Calculated properties

Task: estimate the hybrid DFT (HSE06) result for the Sc_Hf-H_i associate in HZO (space group Pc, no. 7) (polar orthorhombic phase, Hf and Zr in alternate (001) planes, charge +1, spin 1/2, about C1 symmetry, nucleus: O with 1 Sc at 2.15 Å, 1 Hf at 2.26 Å and 1 Zr at 2.28 Å, with the most spin).
Answer: p-projected spin magnetization within the atom's PAW sphere 0.658 electrons

Task: estimate the hybrid DFT (HSE06) result for the F_O-Y_Ti associate in anatase (titanium dioxide) (charge +1, spin 1/2, about C2v symmetry, nucleus: O with 2 Ti at 2.13 to 2.14 Å and 1 Y at 2.33 Å, with the most spin) (remark: a lower, rearranged state exists).
Answer: p-projected spin magnetization within the atom's PAW sphere 0.709 electrons

Q: What does hybrid DFT (HSE06) give for the Al_La-O_i associate in A-lanthanum oxide (charge +1, spin 1/2, about C1 symmetry, nucleus: O with 4 La at 2.36 to 2.41 Å and 1 O at 2.71 Å, 2.71 Å from the atom with the most spin)?
A: The p-projected spin magnetization within the atom's PAW sphere is 0.031 electrons.

Q: What does hybrid DFT (HSE06) give for the S_O-F_i associate in quartz (silica) (space group P3221, no. 154) (charge 0, spin 1/2, about C1 symmetry, nucleus: O with 2 Si at 1.61 to 1.62 Å, 2.89 Å from the atom with the most spin)?
A: The p-projected spin magnetization within the atom's PAW sphere is 0.024 electrons.

Task: estimate the hybrid DFT (HSE06) result for the Ge_Zr-V_O associate in baddeleyite (zirconia) (charge +1, spin 1/2, on the O site with 3 Zr at a mean 2.09 Å, about C1 symmetry, nucleus: O with 1 Ge at 1.87 Å and 3 Zr at 2.19 to 2.34 Å, 1.87 Å from the atom with the most spin) (remark: this charge is never the stable one).
Answer: p-projected spin magnetization within the atom's PAW sphere 0.018 electrons

Q: What does hybrid DFT (HSE06) give for the Ge_Al-V_Al associate in wurtzite aluminum nitride (charge -1, spin 1/2, about Cs symmetry, nucleus: N with 3 Al at 1.87 Å, with the most spin)?
A: The p-projected spin magnetization within the atom's PAW sphere is 0.503 electrons.

Q: What does hybrid DFT (HSE06) give for a vacancy of Al next to interstitial H in theta-Al2O3 (space group C2/m) (charge +1, spin 3/2, on the Al site with 4 O at a mean 1.77 Å, about Cs symmetry, nucleus: O with 3 Al at 1.75 to 1.85 Å, 2.65 Å from the atom with the most spin, mean of 2 alike)?
A: The p-projected spin magnetization within the atom's PAW sphere is 0.026 electrons.

Task: estimate the hybrid DFT (HSE06) result for the Cd_Ga-Ga_i associate in wurtzite gallium nitride (charge +1, spin 1/2, about Cs symmetry, nucleus: N with 5 Ga at 2.00 to 2.17 Å, 2.02 Å from the atom with the most spin, mean of 2 alike) (remark: this charge is never the stable one).
Answer: p-projected spin magnetization within the atom's PAW sphere 0.036 electrons